Simulation summary

a free-standing (101) film of 4 cation layers cut from anatase (I41/amd) TiO2, 2×1 cell, with 2 × (O replaced by 2 F) on each face per 39 Å² cell | PBEsol on r2SCAN+rVV10 geometries (remark: not checked against measurements; these methods wrongly put other TiO2 phases below rutile) | energy relative to the bulk rutile (P42/mnm) phase and free HF and H2O at 0 K -220.8 meV per cation | energy of the parent bulk crystal relative to bulk rutile (P42/mnm) -63.4 meV per cation